DFT results

[r²SCAN] Sc4RhPd3 (space group P4/mmm): lattice constant a = 3.245 Å, lattice constant c = 13.32 Å, density = 7.126 g/cm³, mean distance to the nearest neighbour = 2.829 Å
[GGA-PBEsol] MgCd2ZnSe4 (space group Pmm2): hole mass (harmonic mean over directions) = 0.247 m_e, shear modulus (Hill average) = 17.57 GPa, Young's modulus (Hill average) = 47.49 GPa, Poisson's ratio (Hill average) = 0.352, longitudinal speed of sound in a polycrystal = 3.913 km/s